DD-RSH-CAM gives vanadium on the hafnium site in tetragonal hafnia (remark: this charge state isn't settled) a shortest V–O bond length, q = -2 of 2.13 angstrom, a V displacement from the ideal lattice site, charge state -2 of 0.29 angstrom, a shortest V–O bond length, q = -3 of 2.05 angstrom, a V displacement from the ideal lattice site, charge state -3 of 0.25 angstrom, a shortest V–O bond length, q = -4 of 2.05 angstrom and a V displacement from the ideal lattice site, charge state -4 of 0.79 angstrom.
HSE06 predicts that vanadium on the titanium site in rhombohedral BTO has a shortest V–O bond length, q = +1 of 1.71 angstrom, a V displacement from the ideal lattice site, charge state +1 of 0.04 angstrom, a shortest V–O bond length, q = 0 of 1.73 angstrom, a V displacement from the ideal lattice site, charge state 0 of 0.03 angstrom, a shortest V–O bond length, q = -1 of 1.95 angstrom and a V displacement from the ideal lattice site, charge state -1 of 0.10 angstrom.